Within transition-state theory on HSE06-D3(BJ)//r2SCAN+rVV10, the reaction [C6H4N3]* + Ru(EtCp)2 → EtCp* + [C6H4N3]Ru(EtCp) (Ru(EtCp)2 = bis(ethylcyclopentadienyl)ruthenium) at a full inhibitor layer of benzotriazole (bound by benzotriazole + OH* → C6H4N3* + H2O; 2.1 per nm²), less one molecule per cell, on a-SiO2 (4.1 OH/nm²) (1.45 nm² cell, gas at 10 Pa) (remark: not checked against measurements; from a constrained structure, not a true saddle; one patch of a glass that a learned potential made; the reference layer relaxed to a lower form; the slab has a lower form; with estimated vibrations) is found to have a log10 of the rate constant from the adsorbed state in s⁻¹ at 250 °C of -12.7.